{"compound": "Ir₂Co₅Ni₃", "space_group": "P3m1", "method": "PET-OMat-S (machine-learned potential)", "volume per atom [A^3/atom]": 12}